Simulation summary

zincblende indium(III) arsenide, Co substitutional on In, -1 charge state with 3 unpaired e⁻ by PBEsol (remark: its small supercell probably lowers the symmetry; the host's gap nearly or wholly closes in this functional) → bond-stretching force constant k between Co and its nearest As neighbor 5.3 eV/Å², bond-stretching force constant between cobalt and each of its 2nd to 4th closest arsenic atoms 4.9 eV/Å²